Computed values

According to r²SCAN + spin-orbit coupling, Cs₃Rb(SeO₃)₂ in No. 164 has a SOC-induced valence-band spin splitting of 0.00 meV, a spin-splitting coefficient α_VB of 0.00 eV Å, a conduction-band spin splitting of 0.00 meV and a spin-splitting strength α in the conduction band of 0.00 eV Å.
At the r²SCAN + spin-orbit coupling level, Rb₂KBiF₆ in No. 225 shows a SOC-induced valence-band spin splitting of 0.00 meV, a spin-splitting coefficient α_VB of 0.00 eV Å, a conduction-band spin splitting of 0.00 meV and a spin-splitting strength α in the conduction band of 0.00 eV Å.
According to r²SCAN + spin-orbit coupling, K₃BiP₂S₈ in No. 19 has a SOC-induced valence-band spin splitting of 0.00 meV, a conduction-band spin splitting of 60 meV and a spin-splitting strength α in the conduction band of 0.21 eV Å.
According to r²SCAN + spin-orbit coupling, Cs₂YF₅ in No. 123 has a SOC-induced valence-band spin splitting of 0.00 meV, a spin-splitting coefficient α_VB of 0.00 eV Å, a conduction-band spin splitting of 0.00 meV and a spin-splitting strength α in the conduction band of 0.00 eV Å.
According to r²SCAN + spin-orbit coupling, Zn2Ge3O8 in P4332 has a SOC-induced valence-band spin splitting of 0.00 meV and a conduction-band spin splitting of 0.00 meV.
At the r²SCAN + spin-orbit coupling level, SrYAuTe₂Se in No. 63 shows a SOC-induced valence-band spin splitting of 0.00 meV, a spin-splitting coefficient α_VB of 0.00 eV Å, a conduction-band spin splitting of 0.00 meV and a spin-splitting strength α in the conduction band of 0.00 eV Å.
According to r²SCAN + spin-orbit coupling, wurtz-stannite AgCd₂GaS₄ has a SOC-induced valence-band spin splitting of 3 meV and a conduction-band spin splitting of 0.00 meV.
At the r²SCAN + spin-orbit coupling level, Ca5As3H in P63/mcm shows a SOC-induced valence-band spin splitting of 0.00 meV, a spin-splitting coefficient α_VB of 0.00 eV Å, a conduction-band spin splitting of 0.00 meV and a spin-splitting strength α in the conduction band of 0.00 eV Å.
At the r²SCAN + spin-orbit coupling level, Na₂LiAlSb₂ in No. 72 shows a SOC-induced valence-band spin splitting of 0.00 meV, a spin-splitting coefficient α_VB of 0.00 eV Å, a conduction-band spin splitting of 0.00 meV and a spin-splitting strength α in the conduction band of 0.00 eV Å.
According to r²SCAN + spin-orbit coupling, RaPoI in No. 71 has a SOC-induced valence-band spin splitting of 0.00 meV, a spin-splitting coefficient α_VB of 0.00 eV Å, a conduction-band spin splitting of 0.00 meV and a spin-splitting strength α in the conduction band of 0.00 eV Å.
According to r²SCAN + spin-orbit coupling, LuSc₃(BO₃)₄ in No. 2 has a SOC-induced valence-band spin splitting of 0.00 meV, a spin-splitting coefficient α_VB of 0.00 eV Å, a conduction-band spin splitting of 0.00 meV and a spin-splitting strength α in the conduction band of 0.00 eV Å.
According to r²SCAN + spin-orbit coupling, Cs2RbSr2Cl7 in I4/mmm has a SOC-induced valence-band spin splitting of 0.00 meV, a spin-splitting coefficient α_VB of 0.00 eV Å, a conduction-band spin splitting of 0.00 meV and a spin-splitting strength α in the conduction band of 0.00 eV Å.
According to r²SCAN + spin-orbit coupling, AuAlS₂ in No. 72 has a SOC-induced valence-band spin splitting of 0.00 meV, a spin-splitting coefficient α_VB of 0.00 eV Å, a conduction-band spin splitting of 0.00 meV and a spin-splitting strength α in the conduction band of 0.00 eV Å.
At the r²SCAN + spin-orbit coupling level, CaBi₂Te₄ in No. 166 shows a SOC-induced valence-band spin splitting of 0.00 meV, a spin-splitting coefficient α_VB of 0.00 eV Å, a conduction-band spin splitting of 0.00 meV and a spin-splitting strength α in the conduction band of 0.00 eV Å.
According to r²SCAN + spin-orbit coupling, Ca₂PbF₈ in No. 12 has a SOC-induced valence-band spin splitting of 0.00 meV, a spin-splitting coefficient α_VB of 0.00 eV Å, a conduction-band spin splitting of 0.00 meV and a spin-splitting strength α in the conduction band of 0.00 eV Å.
At the r²SCAN + spin-orbit coupling level, Rb2Ni3Se4 in Fmmm shows a SOC-induced valence-band spin splitting of 0.00 meV, a spin-splitting coefficient α_VB of 0.00 eV Å, a conduction-band spin splitting of 0.00 meV and a spin-splitting strength α in the conduction band of 0.00 eV Å.